DFT results

When MgGa2Se3Te [P1] (P1 order with 42% unlike pairs) is calculated with DFT-HSE06, the energy relative to the P1 order with 50% unlike pairs is 3.866 meV/atom. When Cu3AgAl3 [P1, triclinic] (P1 order with 42% unlike pairs) is calculated with AM05 (remark: doubtful: it includes the strain energy of another functional's geometry), the energy relative to the P1 order with 50% unlike pairs is 1.611 meV/atom. We ran DFT (LDA) on BaAu2SiS3Se [P1, triclinic] (P1 order with 40% unlike pairs) (remark: doubtful: it includes the strain energy of another functional's geometry) and found that its energy relative to the P1 order with 50% unlike pairs is -1.753 meV/atom. We ran DFT-HSE06 on FrCs3H4O4 [Cm, monoclinic] and found that its energy relative to the P1 order with 50% unlike pairs is -0.149 meV/atom. When InGa3Al2As2Sb4 [P1] (P1 order with 43% unlike pairs) is calculated with DFT-PBEsol, the energy relative to the P1 order with 50% unlike pairs is 6.311 meV/atom.